{"formula": "one Ti atom adsorbed on the W(110) slab with an applied equibiaxial tensile strain of 3%", "xc": "r2SCAN+rVV10", "remark": "this method missed its lab check on metal adatoms", "E_ads (vs. isolated atom, negative = bound) [eV]": -5.285}
{"formula": "a single Hf adatom on Rh(100)", "xc": "r2SCAN+rVV10", "remark": "this method missed its lab check on metal adatoms; the program warned about an electronic state", "E_ads (vs. isolated atom, negative = bound) [eV]": -8.511}